{"formula": "ordered YSc0.5In0.5N2", "sg": "I-4m2, #119", "case": "+3% biaxial strain in the (001) plane", "xc": "HSE06 hybrid DFT", "theoretical bandgap [eV]": 1.75}
{"formula": "51R-carborundum", "case": "-1% biaxial strain in the (0001) plane", "lab value": "unstrained SiC (4H, P63mc): band gap 3.23 eV (300 K)", "xc": "GFN1-xTB (tight binding)", "theoretical bandgap [eV]": 2.23}